Calculated properties

compound	symmetry	theory	E_form [eV per atom]	measured
AgPd(IO3)3	No. 2	PBE+D3	-0.29	-
tetragonal KN3	-	revPBE+D3	-0.19	formation enthalpy = -0.33 kcal/mol
perovskite RbMnF3	-	r²SCAN+U	-3.04	-
Ba2TiGe2O8	No. 35	DFT-PBE	-2.46	-
Rb2Cu2TiS4	P42/mcm	vdW-DF2	-1.21	-
alpha-quartz GeO2	P3121	DFT-PBEsol	-1.67	formation enthalpy = -558.35 kJ/mol, or -1.929 eV/atom (hexagonal, 298 K)
chalcopyrite CdSnAs2	No. 122	rVV10	-0.10	formation enthalpy = -60.7 kJ/mol
Rh-Ti-Sn compound Rh2TiSn	No. 139	DFT-r2SCAN	-0.78	-